Computed values

formula; system; functional; As Bader charge (one atom, 1.4 Å from the defect center) [e]; q_Bader(As) averaged over 2 atoms 3.1 Å from the defect center [e]; q_Bader(As) averaged over 2 atoms 3.2 Å from the defect center [e]; q_Bader(Ga) averaged over 4 atoms 3.5 Å from the defect center [e]; Bader charge of one As atom 4.2 Å from the defect center (lower value of the 2 types at that distance) [e]; Bader charge on a single As atom at 4.2 Å from the defect centre, the higher of 2 distinct values there [e]
GaAs; zinc-silicon pair (ZnGa–SiGa), q = 0; r2SCAN; -0.76; -0.75; -0.67; 0.67; -0.76; -0.67